α-PbF2 in Pnma | PBEsol (remark: doubtful) | static dielectric constant 33.8 [measured: PbF2 (phase not stated): static permittivity 29.3]
ordered Hf0.25Ti0.75O2 in C222 | PBEsol (remark: doubtful) | static dielectric constant 69.9